regular O atom (as a self-trapping site) near the interface of amorphous Al2O3 on amorphous InGa3Zn2O8, layer: amorphous InGa3Zn2O8, distance from interface 1: 0.1 Å, bonded atoms: 1 Al + 1 Ga by r2SCAN meta-GGA (remark: one site in one model; shallow levels aren't counted) -> charge state stable throughout the band gap of amorphous InGa3Zn2O8 0.00 e